DFT results

r²SCAN+SOC gives CaRu2GeAs (I4mm) (-0.5% biaxial strain in the (100) plane) a density of states within about 0.2 eV of the Fermi level of 0.510 states/eV per atom, an energy relative to the unstrained cell of 0.577 meV/atom and a mean in-plane stress, positive in tension of -1.048 GPa.
r2SCAN gives Co2FeMnNi8 (Fmm2, No. 42) a formation energy of -0.06 eV per atom.
N12 predicts that BaRuAs2 (R-3m) has a volume of 21.6 Å³ per atom.
PBEsol gives Al4FeMn3 (P4/mmm, No. 123) (remark: doubtful) a shear modulus (Hill average) of 86.77 GPa, a Young's modulus (Hill average) of 220.7 GPa, an elastic constant C33 of 176.8 GPa, a Poisson's ratio (Hill average) of 0.272, a longitudinal speed of sound in a polycrystal of 7.043 km/s and a transverse speed of sound in a polycrystal of 3.942 km/s.